DFT results

Pt$_{2}$CuAu (R$\bar{3}$m) by GGA-PBEsol -> resistivity of a square wire of width 8 nm at 300 K 9.3 μΩ-cm